Nb (niobium metal) in Im-3m, isolated 0.48 nm thick (111) slab, thickness 5 ML, temperature 300 K, current direction [10-1], resolved by atomic-sphere weights | r2SCAN | share of the ballistic conductance (layer 1 from the top): 22.5 % | share of the ballistic conductance (layer 2 from the top): 19.3 % | share of the ballistic conductance (layer 3 from the top): 16.5 %
WC (tungsten monocarbide) in P-6m2, free-standing [2-1-10] NW (diameter 0.85 nm), 16 atoms/cell, cell formula W8C8, 300 K, I ∥ wire axis, site-projected within atomic spheres | r2SCAN (remark: magnetic here, unlike the bulk, perhaps spuriously; functionals differ widely on its moments; its moments gain little, and may vanish with more k-points; another spin state competes) | share of the ballistic conductance (on the undercoordinated atoms): 75.0 %
Cu in Fm-3m, free-standing 1.86 nm thick (111) film, 9 atomic layers, with 9 N atoms/nm² adsorbed in an ordered layer on the top face, 300 K, current along [10-1], by projection on atomic spheres | r2SCAN (remark: the adsorbed layer is unstable against desorbing as molecules) | share of the ballistic conductance (layer 6 from the top): 10.7 % | share of the ballistic conductance (layer 7 from the top): 10.8 % | share of the ballistic conductance (layer 8 from the top): 10.6 % | share of the ballistic conductance (layer 9 from the top): 10.6 %
PtSi (platinum monosilicide) in Pnma, isolated 1.19 nm thick (001) slab, 16-atomic-layer slab, Si-terminated on both sides, unrelaxed spacing of 0.66 Å to the subsurface Pt layer, T = 300 K, transport along [010], projected onto atomic spheres | r2SCAN | share of the ballistic conductance (layer 7 from the top, Pt): 7.5 % | share of the ballistic conductance (layer 8 from the top, Si): 2.5 %
NiAl (nickel monoaluminide) in Pm-3m, isolated 3.04 nm thick (110) slab, slab of 15 atomic layers, ordered H adlayer (8.6 atoms/nm²) on the top surface, 300 K, transport along [001], projected onto atomic spheres | r2SCAN | share of the ballistic conductance (layer 6 from the top, Al/Ni): 6.7 % | share of the ballistic conductance (layer 7 from the top, Al/Ni): 6.6 % | share of the ballistic conductance (layer 8 from the top, Al/Ni): 6.7 % | share of the ballistic conductance (layer 9 from the top, Al/Ni): 6.8 % | share of the ballistic conductance (layer 10 from the top, Al/Ni): 6.7 % | share of the ballistic conductance (layer 11 from the top, Al/Ni): 6.3 %
IrAl in Pm-3m, free-standing [110] NW (diameter 1.53 nm), 58 atoms/cell, cell formula Al29Ir29, 300 K, I ∥ wire axis, site-projected within atomic spheres | r2SCAN (remark: magnetic here, unlike the bulk, perhaps spuriously; functionals differ widely on its moments; its moments gain little, and may vanish with more k-points; the k-mesh may miscount a channel) | share of the ballistic conductance (on the undercoordinated atoms): 76.0 %
CoSi2 in Fm-3m, free-standing 3.07 nm thick (111) film, 30 atomic layers, both faces Si-terminated and cut 0.77 Å above the next Co layer, with 8.2 N atoms/nm² adsorbed in an ordered layer on the top face, 300 K, current along [10-1], by projection on atomic spheres | r2SCAN (remark: the adsorbed layer is unstable against desorbing as molecules) | share of the ballistic conductance (layer 24 from the top, Si): 1.1 % | share of the ballistic conductance (layer 25 from the top, Si): 1.1 % | share of the ballistic conductance (layer 26 from the top, Co): 7.9 % | share of the ballistic conductance (layer 27 from the top, Si): 1.1 % | share of the ballistic conductance (layer 28 from the top, Si): 1.3 % | share of the ballistic conductance (layer 29 from the top, Co): 10.1 %
Ta in Im-3m, free-standing 0.79 nm diameter [100] nanowire, 9 atoms per repeat, 300 K, current along the wire, by projection on atomic spheres | r2SCAN (remark: magnetic here, unlike the bulk, perhaps spuriously; functionals differ widely on its moments; its moments gain little, and may vanish with more k-points) | share of the ballistic conductance (on the undercoordinated atoms): 95.0 %
NiSi in Pnma, free-standing 1.79 nm thick (100) film, 28 atomic layers, both faces Si-terminated and cut 0.87 Å above the next Ni layer, 300 K, current along [010], by projection on atomic spheres | r2SCAN | share of the ballistic conductance (layer 13 from the top, Si): 1.0 % | share of the ballistic conductance (layer 14 from the top, Ni): 4.5 %
W (wolfram) in Im-3m, isolated 3.01 nm thick (100) slab, thickness 19 ML, temperature 300 K, current direction [001], resolved by atomic-sphere weights | r2SCAN | share of the ballistic conductance (layer 7 from the top): 3.3 % | share of the ballistic conductance (layer 8 from the top): 4.6 % | share of the ballistic conductance (layer 9 from the top): 3.2 % | share of the ballistic conductance (layer 10 from the top): 4.9 %
MoSi2 (moly disilicide) in I4/mmm, isolated 1.13 nm thick (110) slab, slab of 5 atomic layers, ordered H adlayer (5.6 atoms/nm²) on the top surface, 300 K, transport along [1-1-1], projected onto atomic spheres | r2SCAN | share of the ballistic conductance (on the adsorbed H): 0.4 % | share of the ballistic conductance (layer 1 from the top, Mo/Si): 47.2 % | share of the ballistic conductance (layer 2 from the top, Mo/Si): 4.5 % | share of the ballistic conductance (layer 3 from the top, Mo/Si): 5.2 % | share of the ballistic conductance (layer 4 from the top, Mo/Si): 6.5 % | share of the ballistic conductance (layer 5 from the top, Mo/Si): 36.2 %
TiSi (titanium monosilicide) in Pnma, free-standing [010] NW (diameter 0.85 nm), 14 atoms/cell, cell formula Ti7Si7, 300 K, I ∥ wire axis, site-projected within atomic spheres | r2SCAN (remark: magnetic here, unlike the bulk, perhaps spuriously) | share of the ballistic conductance (on the undercoordinated atoms): 92.0 %
MoP (molybdenum monophosphide) in P-6m2, isolated 2.39 nm thick (0001) slab, thickness 15 atomic layers, two Mo-terminated surfaces, T = 300 K, I ∥ [11-20], resolved by atomic-sphere weights | r2SCAN | share of the ballistic conductance (layer 1 from the top, Mo): 13.2 % | share of the ballistic conductance (layer 2 from the top, P): 0.5 % | share of the ballistic conductance (layer 3 from the top, Mo): 14.4 % | share of the ballistic conductance (layer 4 from the top, P): 0.7 % | share of the ballistic conductance (layer 5 from the top, Mo): 10.4 % | share of the ballistic conductance (layer 6 from the top, P): 0.8 %
Al3Sc (scandium trialuminide) in Pm-3m, isolated 1.3 nm thick (110) slab, thickness 9 atomic layers, two Al-terminated surfaces, T = 300 K, I ∥ [001], resolved by atomic-sphere weights | r2SCAN | share of the ballistic conductance (layer 7 from the top, Al): 4.7 % | share of the ballistic conductance (layer 8 from the top, Al/Sc): 19.6 % | share of the ballistic conductance (layer 9 from the top, Al): 6.7 %
CoSi in P213, free-standing 0.66 nm thick (100) film, 12 atomic layers, both faces Co/Si-terminated and cut 0.87 Å above the next Co/Si layer, with 5.2 O atoms/nm² adsorbed in an ordered layer on the top face, 300 K, current along the less conductive in-plane <100> axis, by projection on atomic spheres | r2SCAN (remark: magnetic here, unlike the bulk, perhaps spuriously) | share of the ballistic conductance (layer 6 from the top, Si): 1.2 % | share of the ballistic conductance (layer 7 from the top, Si): 1.1 % | share of the ballistic conductance (layer 8 from the top, Co): 12.7 % | share of the ballistic conductance (layer 9 from the top, Co): 20.6 % | share of the ballistic conductance (layer 10 from the top, Si): 2.8 % | share of the ballistic conductance (layer 11 from the top, Si): 2.2 %
RuAl (ruthenium monoaluminide) in Pm-3m, isolated 0.78 nm thick (111) slab, conduction along [10-1] at 300 K, decomposed by atomic-sphere projection, ordered array of 6.5 nitrogen adatoms per nm² on the upper face of 9 atomic layers ending in aluminum on both sides | r2SCAN (remark: the adsorbed layer is unstable against desorbing as molecules) | share of the ballistic conductance (on the adsorbed N): 3.9 % | share of the ballistic conductance (layer 1 from the top, Al): 0.8 % | share of the ballistic conductance (layer 2 from the top, Ru): 20.8 % | share of the ballistic conductance (layer 3 from the top, Al): 0.4 % | share of the ballistic conductance (layer 4 from the top, Ru): 15.8 % | share of the ballistic conductance (layer 5 from the top, Al): 0.6 %
TiSi2 (titanium disilicide) in Fddd, free-standing [100] NW (diameter 1.21 nm), a < b < c setting, 39 atoms per repeat unit (Ti13Si26), T = 300 K, transport along the wire axis, projected onto atomic spheres | r2SCAN (remark: partly reconstructed from the ideal cut) | share of the ballistic conductance (on the undercoordinated atoms): 76.0 %
CoAl (cobalt monoaluminide) in Pm-3m, isolated 0.8 nm thick (110) slab, slab of 4 atomic layers, ordered H adlayer (8.9 atoms/nm²) on the top surface, 300 K, transport along [001], projected onto atomic spheres | PBEsol | share of the ballistic conductance (on the adsorbed H): 0.3 % | share of the ballistic conductance (layer 1 from the top, Al/Co): 27.7 % | share of the ballistic conductance (layer 2 from the top, Al/Co): 13.3 % | share of the ballistic conductance (layer 3 from the top, Al/Co): 18.2 % | share of the ballistic conductance (layer 4 from the top, Al/Co): 40.5 %
Al (aluminium) in Fm-3m, free-standing [100] NW (diameter 2.35 nm), 109 atoms/cell, 300 K, I ∥ wire axis, site-projected within atomic spheres | r2SCAN (remark: the k-mesh may miscount a channel) | share of the ballistic conductance (on the undercoordinated atoms): 40.0 %
Ir in Fm-3m, free-standing 1.09 nm thick (110) film, 8 atomic layers, with 9.5 Cl atoms/nm² adsorbed in an ordered layer on the top face, 300 K, current along [1-10], by projection on atomic spheres | r2SCAN (remark: magnetic here, unlike the bulk, perhaps spuriously; functionals differ widely on its moments; the adsorbed atoms are so close that they probably repel and overlap) | share of the ballistic conductance (on the adsorbed Cl): 3.0 % | share of the ballistic conductance (layer 1 from the top): 14.7 % | share of the ballistic conductance (layer 2 from the top): 14.0 % | share of the ballistic conductance (layer 3 from the top): 8.8 % | share of the ballistic conductance (layer 4 from the top): 10.4 % | share of the ballistic conductance (layer 5 from the top): 11.3 %
Au in Fm-3m, free-standing 0.73 nm diameter [110] nanowire, 7 atoms per repeat, 300 K, current along the wire, by projection on atomic spheres | r2SCAN | share of the ballistic conductance (on the undercoordinated atoms): 86.0 %
Ru (ruthenium metal) in P63/mmc, free-standing [2-1-10] NW (diameter 0.8 nm), 10 atoms/cell, 300 K, I ∥ wire axis, site-projected within atomic spheres | r2SCAN (remark: magnetic here, unlike the bulk, perhaps spuriously; functionals differ widely on its moments) | share of the ballistic conductance (on the undercoordinated atoms): 87.0 %
Pd2Si in P-62m, free-standing 0.56 nm thick (10-10) film, 7 atomic layers, both faces Pd-terminated and cut 0.34 Å above the next Si layer, 300 K, current along [0001], by projection on atomic spheres | r2SCAN | share of the ballistic conductance (layer 1 from the top, Pd): 16.1 % | share of the ballistic conductance (layer 2 from the top, Si): 7.1 % | share of the ballistic conductance (layer 3 from the top, Pd): 13.6 % | share of the ballistic conductance (layer 4 from the top, Pd/Si): 26.5 %
TaAs (tantalum monoarsenide) in I41md, free-standing [110] NW (diameter 0.95 nm), 20 atoms/cell, cell formula Ta10As10, 300 K, I ∥ wire axis, site-projected within atomic spheres | r2SCAN (remark: partly reconstructed from the ideal cut; gapped, so only thermal carriers conduct and the value is very unsure) | share of the ballistic conductance (on the undercoordinated atoms): 75.0 %